Computed values

amorphous In-Ga-Zn oxide (In:Ga:Zn = 1:4:1), O atom (bonded to 3 Ga; 3.41 Å from the defect) at an O vacancy holding one H (charge +1; as H on metal; the missing O was bonded to 2 Ga and 1 Zn; nearest metals Zn at 1.6 Å, Ga at 1.7 Å, Ga at 3.1 Å, Ga at 3.1 Å and Ga at 3.3 Å) by HSE06 on r2SCAN geometries (remark: such values missed their lab check; a learned potential made the glass) → electric quadrupole coupling constant C_Q of the O-17 nucleus 5.68 MHz
alpha-Al2O3 (R-3c), Cl on O's site next to Ge on Al's site, charge +1, spin 1/2, about C1 symmetry, nucleus: Ge with 5 O at 1.83 to 2.21 Å and 1 Cl at 2.38 Å, part of the defect and with the most spin by PBEsol on HSE06 geometries (remark: this charge is never the stable one; the isotropic part lacks core polarization) → isotropic hyperfine coupling A_iso of the ⁷³Ge nucleus -1368 MHz, ⁷³Ge axial hyperfine parameter b (defined by A∥ = a + 2b) -1.63 MHz